## SiH2I2 adsorbed on bare MgO(100), coverage 0.71 per nm², intact
r²SCAN+rVV10 results
min. d(I–Mg), adsorbate I to surface Mg: 3.05 angstrom
min. d(Si–O), adsorbate Si to surface O: 1.69 angstrom
largest adsorption-induced change in I-Si bond length: 0.204 angstrom
largest adsorption-induced change in Si-H bond length: 0.028 angstrom